a shorted capacitor of polar (Pca21) Hf0.5Zr0.5O2 (001) between Mo(110) electrodes, 8 cation planes thick, ordered alloy, bcc Mo strained to fit the film, abrupt single-domain model, polarization counted from cubic fluorite, with 1/6 O removed for each outermost cation at its top interface, polarized away from the top interface, at the interface that the polarization points away from by r2SCAN+rVV10 (remark: not checked against measurements) → distance between the film's outermost cation plane and the first electrode plane 2.77 Å, buckling of the interfacial electrode plane 0.29 Å, Bader charge per unit area of the electrode half nearer the interface 1.82 e/nm², ⟨q_Bader⟩ of the film's outermost O atoms -1.25 e, height of the film's outermost O atom relative to its last cation plane 1.34 Å
adsorbed CH4 on bare Rh(111), coverage 1.01 per nm², intact by r2SCAN+rVV10 (remark: this method missed its lab check) → E_ads (negative for stable adsorption) -0.21 eV
the reaction AlCl4* → AlCl3* + Cl* on Al/Co-terminated CoAl(110) by r2SCAN+rVV10//rev-vdW-DF2 (remark: this method puts whole depositions too far uphill; a bond is so stretched that an adsorbate may be little more than its pieces; the slab's lower magnetic state isn't used) → reaction energy with each species adsorbed separately 0.12 eV
an isolated pair of neutral O and Cl atoms, lowest electronic state found, relative to the separate atoms by scalar-relativistic MP2 (remark: not checked against measurements) → interaction energy at a separation of 0.8 Å 68.20 eV, interaction energy at a separation of 0.9 Å 35.51 eV, interaction energy at a separation of 1 Å 17.30 eV, interaction energy at a separation of 1.1 Å 7.244 eV, interaction energy at a separation of 1.2 Å 1.806 eV, interaction energy at a separation of 1.3 Å -0.981 eV
the gas-phase reaction Hf(SiCl3)(NMe2)3 → Hf(NMe2)3 + SiCl3 by PBE0-D3(BJ) → interatomic distance from hafnium to the silicon atom of the leaving ligand in the reactant 2.730 Å, overall Wiberg-Mayer bond order between the leaving ligand and the rest of the complex 0.67, compliance-based force constant of the bond that breaks 104 N/m, Q_Bader(L), L = leaving ligand, reactant geometry -0.64 e, electronic dissociation energy to unrelaxed fragments 353 kJ/mol
amorphous HfO2 with 6.7 OH per nm², N atom (bonded to 2 C and Hf) of intact adsorbed HfCp(NMe2)3, coverage 0.84 per nm² by HSE06 ΔSCF on r2SCAN+rVV10 geometries (remark: not checked against measurements; one small patch, and a learned potential made the glass; at best metastable, as a reacted form is lower; a bond of the surface opens) → N 1s core-level shift (CLS) from the N site with 2 C and one Hf as bonded neighbors in gas-phase Hf(C5H5)(NMe2)3 -0.68 eV
gaseous MoMe, name: methylmolybdenum by ωB97M-V without VV10//ωB97X-D3(BJ) → molecular dipole moment 2.02 D
Cl in place of one Ta atom 2.2 Å below the Ta(110) surface, Cl relaxes off the site by rev-vdW-DF2 (remark: this method missed its lab check on pure metals) → ΔE for host + HCl(g) → host with Cl replacing one Ta + ½ H2(g) + Ta(s) 2.49 eV, segregation energy E_seg with respect to the same type of site at a depth of 4.6 Å (negative if this site is favoured) 0.32 eV
Ca2Pd2Ag (Immm), r2SCAN structure, axes a < b < c by r2SCAN with spin–orbit coupling → Sharvin conductance per unit area through the (111) plane 0.456 ×10¹⁵ S/m²
aqueous [Cu(C6H6NO6)(H2O)]²⁻ ion, roughly tetrahedral, singlet, ligand bound by 1 amine N and 2 carboxyl O; ligand, in any protonation state: nitrilotriacetate by B3LYP-D4/C-PCM with no outer waters → maximum harmonic vibrational wavenumber 3812 cm^-1
hydrogen-terminated silicon (100) in the 2×1 reconstruction (one H at each end of every dimer), recoil ejection of H from the surface, kick 25° from the outward normal at a random open azimuth to the H atom, which has 1 H-Si bond to the surface and is outermost, 1.18 nm² cell at 0 K by r2SCAN (remark: this method missed its lab check on differences between elements' cohesive energies) → energy to remove a neutral H atom to infinity without relaxation 3.51 eV
amorphous InGaZnO_x (In/Ga/Zn molar ratio 1/1/2), O atom (bonded to 3 In and 1 Zn; 3.33 Å from the defect) at interstitial H (charge -1; as H on metal; nearest metals Zn at 1.7 Å, Zn at 1.7 Å, Ga at 2.5 Å, Zn at 3.0 Å and Ga at 3.2 Å) by LAK on r2SCAN geometries (remark: such values missed their lab check; a learned potential made the glass; usually not the lowest form at this charge) → nuclear quadrupole coupling constant C_Q of ¹⁷O -2.44 MHz
deposition reaction Ti(C6H6)2 + Si2H6 → TiSi2 + 2 C6H6 + 3 H2 (solid TiSi2, all other species gaseous) by CCSD(T) with measured sublimation enthalpies and rev-vdW-DF2's formation energy of the solid → ΔH_298K for the reaction -2.21 eV
aqueous conversion of [Cu(C3H6NO2)(H2O)] (T-shaped, singlet, ligand bound by 1 amine N and 1 carboxyl O) to [Cu(C3H6NO2)(H2O)3] (tetrahedral, singlet, ligand bound by 1 amine N), balanced by liquid water; ligand, in any protonation state: β-alaninate by PBE0-D3(BJ)/SMD//B3LYP-D4 with no outer waters (remark: not checked against measurements) → standard Gibbs energy change at 25 °C 18.5 kJ/mol
free-standing (-101) slab of monoclinic (P21/c) ZrO2 with 10 cation layers, bare by r2SCAN+rVV10 (remark: not checked against measurements) → interlayer spacing between cation layers 1 and 2 (numbered from the surface, averaged over both faces) 1.738 Å, interlayer spacing between cation layers 2 and 3 (numbered from the surface, averaged over both faces) 1.863 Å, interlayer spacing between cation layers 3 and 4 (numbered from the surface, averaged over both faces) 2.014 Å, interlayer spacing between cation layers 4 and 5 (numbered from the surface, averaged over both faces) 1.949 Å, interlayer spacing between cation layers 5 and 6 (numbered from the surface, averaged over both faces) 1.966 Å
clean (100)-oriented tungsten surface, one impact of a neutral 8 eV He atom, incident along the normal, on a line that passes 1.65 Å from W at the top and 1.80 Å from W at the top, slab at 0 K, at the moment of the greatest force on the projectile by RPBE on r2SCAN geometries (remark: not checked against measurements; one trajectory, not a mean) → potential energy relative to the slab at rest and the projectile at infinity 7.93 eV
conversion of adsorbed CH3CH(CH)NC(CH3)O and adsorbed oxygen into adsorbed CH3CH(C)NC(CH3)O and adsorbed OH on Co(0001) by harmonic transition-state theory on r2SCAN+rVV10//rev-vdW-DF2 (remark: the same calculation in rev-vdW-DF2 missed its lab check on barriers; its magnetic state may differ from rev-vdW-DF2's) → 200 °C forward rate constant per site at unit coverages, log10(k/s⁻¹) -0.7, 300 °C forward rate constant per site at unit coverages, log10(k/s⁻¹) 1.8, 400 °C forward rate constant per site at unit coverages, log10(k/s⁻¹) 3.5, log10 of the backward rate constant in site⁻¹ s⁻¹ at 300 °C and unit coverages 3.3
gas-phase EI fragmentation GeBrI + e⁻ → [GeBr]⁺ + I + 2e⁻ by CCSD(T)//ωB97X-D3(BJ) (remark: not checked against measurements) → thermochemical onset at 0 K 9.96 eV
Cu2O(100) model of the Cu native oxide, with 5.6 bridging OH sites per nm², reaction O-H* + Hf(NMe2)4 → O-Hf(NMe2)3* + HNMe2 (Hf(NMe2)4 = tetrakis(dimethylamido)hafnium) at a full inhibitor layer of bis(dimethylamino)dimethylsilane (bound by SiMe2(NMe2)2 + H* → SiC4H12N* + C2H7N; 1.4 per nm²), 1.43 nm² cell by HSE06-D3(BJ)//r2SCAN+rVV10 (remark: not checked against measurements; an unconfirmed saddle) → TS energy relative to separated reactants -0.48 eV, surface reaction barrier starting from the adsorbed state 0.52 eV
TiO2 (anatase, 8 f.u. cell, 2 Zr in place of Ti), one quasi-random cell, stress-free, space group P-1 by r2SCAN+rVV10 (remark: not checked against measurements) → average Ti–ligand bond length 1.952 Å, effective coordination number of Ti 5.9, average Zr–ligand bond length 2.067 Å, effective coordination number of Zr 5.9
amorphous In-Zn oxide (In:Zn = 1:1), O atom (bonded to 3 In and 1 Zn; 2.94 Å from the defect) at an O vacancy (charge 0; the missing O was bonded to 3 In and 1 Zn; nearest metals Zn at 1.9 Å, In at 2.1 Å, In at 2.2 Å, In at 2.7 Å and Zn at 3.3 Å) by r2SCAN (remark: not checked against measurements; a learned potential made the glass; the structure isn't a minimum in HSE06; it may ionize in a larger cell; with the core hole its sign may differ) → initial-state O 1s core-level shift (CLS) from the mean O binding energy in the defect-free film 0.27 eV, initial-state ΔBE(O 1s) vs. the same atom without the defect 0.28 eV
alpha-aluminium by TASK (remark: not checked against measurements) → Sharvin conductance per unit area through the (001) plane 1.30 ×10¹⁵ S/m², Sharvin conductance per unit area through the (110) plane 1.19 ×10¹⁵ S/m², Sharvin conductance per unit area through the (111) plane 1.23 ×10¹⁵ S/m², orientation-averaged ballistic conductance per unit area 1.24 ×10¹⁵ S/m²
pristine In0.5Ga0.5As(110) surface, etch step *AsH2 + *AsH → *As + AsH3(g) (AsH3 forming from AsH2 and a neighbouring AsH; once the site has reacted with 3 HF), 1.46 nm² cell by RPBE//r2SCAN+rVV10 (remark: not checked against measurements; a better way to the gas may need less; a higher saddle may lie on the way; the alloy is an ordered stand-in; the initial surface may have a lower form; the saddle covers only a later part of the step) → max_(i<j) (Ej − Ei) along the reaction path, including desorption 0.71 eV
TiAlN2 (I41/amd), H trapped at a vacancy of N, H next to 3 Ti and 3 Al, including the vacancy's formation, H taken from H2 gas, removed N referred to the pure element by r2SCAN (remark: not checked against measurements) → solution energy without ZPE correction 4.18 eV, dissolution energy including zero-point vibrational energy 4.21 eV